Simulation summary

At the r²SCAN on HSE06 geometries level, the H-vacancy pair (H_i–V_Zn) in wurtzite zinc oxide (space group P63mc) (charge state 0, total spin 1/2, approximate point group C1) shows a net spin on all the H atoms of 0.00 electrons, a net spin on all the O atoms of 0.90 electrons and a net spin on all the Zn atoms of 0.10 electrons.
According to HSE06, interstitial H in HfSiO4 (space group I41/amd) (charge 0, spin 1/2, about C2 symmetry) (remark: this charge is never the stable one) has a net spin on all the H atoms of 0.59 electrons, a net spin on all the Hf atoms of 0.01 electrons, a net spin on all the O atoms of 0.39 electrons and a net spin on all the Si atoms of 0.00 electrons.
According to HSE06, the H-Mg pair (H_i–Mg_Si) in α-quartz silica (charge state 0, total spin 1/2, approximate point group C1) has a net spin on all the H atoms of 0.00 electrons, a net spin on all the Mg atoms of -0.01 electrons, a net spin on all the O atoms of 1.01 electrons and a net spin on all the Si atoms of 0.00 electrons.
At the DD-PBE0 on HSE06 geometries level, the H-vacancy pair (H_i–V_N) in β-silicon nitride (-1 charge state, spin-1/2, at the N site with 3 Si neighbors at an average distance of 1.74 Å, near-C1 symmetry) (remark: this charge is never the stable one) shows a net spin on all the H atoms of 0.09 electrons, a net spin on all the N atoms of 0.27 electrons and a net spin on all the Si atoms of 0.65 electrons.